## theta-Al2O3, Mo-on-Al substitution (6-fold site), substitution level 1/12
DFT (PBEsol) results
remark: doubtful: differences from other cells or methods may come from unequal k-meshes, smearings or other settings
largest spin moment on one atom: 1.835 μB

## WInO4 (#14), F-on-O substitution (2-fold site), substitution level 1/16
r2SCAN meta-GGA results
lattice constant a: 5.754 Å
lattice constant b: 4.734 Å
lattice constant c: 5.763 Å
mean distance from the doped site to its 2 nearest neighbours: 2.131 Å
change in volume per atom: 1.227 %